First-principles data

Ag2CdSiS2Se2 (No. 5) was studied in PET-MAD-S 1.6 (machine-learned potential), where its frequency of the lowest Γ-point optical mode (negative values denote imaginary frequencies) equals 28.01 cm^-1.